Computed values

compound & symmetry & case & method & mean distance from O to 2 B neighbours (for the defect's O) [Å] \\
\hline
h-BN & P6$_{3}$/mmc, #194 & vacancy–oxygen complex (VB–ON), charge state -2, C2 symmetry, experimental lattice parameters & RPBE & 1.382 \\